Calculated properties

Q: What does RPBE give for diffusive transport of hafnium in the bulk of ruthenium (remark: the same calculation in r2SCAN missed its lab check)?
A: The migration barrier of the pair of substitutional Hf and a vacancy on Ru sites is 2.16 eV.